crystal	system	functional	remark	result
dissociation of adsorbed CH3NH2 into adsorbed CH3NH and adsorbed H on the Si-terminated (021) surface of C49-TiSi2 (indexed with a < c < b)	-	r²SCAN+rVV10//rev-vdW-DF2	the same calculation in rev-vdW-DF2 missed its lab check	activation energy from the adsorbed reactant 0.61 eV; apparent activation barrier, referenced to the gas-phase reactant -0.51 eV
reaction Ru(dmpd)* → Ru(CH3C(CH2)CC(CH2)CH3)* + H* on Ru(10-11)	dmpd: 2,4-dimethylpentadienyl	rev-vdW-DF2	this method missed its lab check	activation energy from the adsorbed reactant 0.80 eV